First-principles data

According to PBE+D4, a two-dimensional structure of indium(III) sulfide (at the lattice parameters of Sb2S3) has a VBM depth below vacuum of 6.1 eV.
According to r2SCAN, the strontium aluminum tin oxide SrAl2SnO6 (I-42m) has a mean atomic volume of 10 Å³/atom.
According to PET-OMat-S (machine-learned potential), AlBNSb (R3m) has a lowest zone-centre optic mode frequency (negative when imaginary) of 82.82 1/cm.
According to AM05, WMoN (R3m) (at 4.5 GPa) has a mean atomic volume of 12 Å³/atom.
At the LDA level, cubic double perovskite Ba2CaO6Os ((111) biaxial strain, ε = +2.25%) shows a net spin moment of 0.1 Bohr magnetons per atom.
At the PBE level, Hf2O8SiSn (Cmm2) shows an average electron effective mass of 0.44 mₑ.
At the PBE0@PBE level, aluminum oxide (R3m) ((0001) biaxial strain, ε = -1%) shows a calculated Eg (direct) of 6.592 eV. Experimentally, unstrained Al2O3 (hR10, R-3c) has a band gap of 8.7 eV (ceramic, >99% purity).
According to LDA, Ba2VTaO6 (P4/mmm) has an electronic density of states near the Fermi level (within about 0.2 eV) of 0.304 states/eV per atom, a spin polarisation near the Fermi level of 30.44 % and a maximum site-projected spin moment of 1.238 μ_B.
According to PET-OMAD-S (machine-learned potential), the scandium gallium aluminum nitride ScGa3Al2N6 (P3m1) has a bulk modulus K of 177 GPa.
At the PBEsol level, S (P3221) shows a bulk modulus K of 13 GPa. Measurements on S (orthorhombic, Fddd) find a bulk modulus of 7.7 GPa.
At the PBE level, the lead bismuth tantalum oxide Pb2BiTaO6 (Fm-3m) shows an average electron effective mass of 0.33 mₑ.
At the PBE+U level, RbCo2F7 (Cmmm) shows a maximum site-projected spin moment of 3.200 μ_B.
At the vdW-DF-cx level, the manganese ruthenium cobalt germanide MnRu2CoGe2 (P3m1) (at the lattice parameters of MnFe2CoGe2) shows a net spin moment of 0.7 Bohr magnetons per atom.
At the SevenNet-l3i5 (machine-learned potential) level, the silver copper selenide Ag2Cu3Se4 (P-43m) ((001) biaxial strain, ε = -1.6%) shows an E(ε) − E(0) of 0.746 meV/atom and a mean in-plane normal stress in the tension-positive convention of -0.350 GPa.
At the PW91 level, cubic BTO (Pm-3m) shows a calculated Eg (direct) of 1.924 eV. In experiments on it, the band gap is 3.41 eV (thermal gap from high-temperature equilibrium conductivity (above 600 C), conductivity minimum vs PO2).
At the mBJ level, the calcium tin lead oxide Ca4SnPbO8 (P2/m) ((100) biaxial strain, ε = -3%) shows an average electron effective mass of 0.73 mₑ.